First-principles data

compound  space group  case  method  remark  result
InAl4Sb2As3  I-4m2  -  r²SCAN  -  transverse speed of sound in a polycrystal 2.884 km/s; elastic Debye temperature 320.1 K
orthorhombic Rh2SiAs  Pmc21  -  HSE06  -  density of states within about 0.2 eV of the Fermi level 0.117 states/eV per atom
tetragonal VNb7  P4/mmm  -  r²SCAN  -  bulk modulus 176 GPa
YBr3  P63/m  on the lattice of CeBr3  GGA-PBEsol  -  mean distance to the nearest neighbour 2.957 Å; mean distance from the Y site to its 9 nearest neighbours 3.031 Å
orthorhombic Rh2ZnPdBi8  Pmmm  -  r2SCAN+D3(BJ)-ATM  -  density of states within about 0.4 eV of the Fermi level 0.379 states/eV per atom; energy relative to the I4/mmm order 4.607 meV/atom
monoclinic Ti4SnS10  C2/m  -  r2SCAN+D3(BJ)  -  volume 20.0 Å³/atom
tetragonal ZrGe4SiN8  I-4  -  PET-OMat-S (machine-learned potential)  without LO-TO splitting  top optical phonon 841 cm-1
tetragonal ScPt5As  P4/mmm  -  r²SCAN  -  density 16.03 g/cm³; mean distance to the nearest neighbour 2.615 Å; lattice constant a 4.010 Å; lattice constant c 7.057 Å; mean distance from the As site to its 8 nearest neighbours 2.534 Å